First-principles data

- La2CoAlO6 in P4/mmm, +2% biaxial strain in the (100) plane, other dimensions held: DFT (PBE) (remark: doubtful: the k-mesh, or the interpolation on it, may be too coarse) magnetic moment 0.02 μB/atom
- Sr2ZrRuO6 in P4/mcc, #124: MACE-MPA-0 (machine-learned potential) volume 13.6 Å³/atom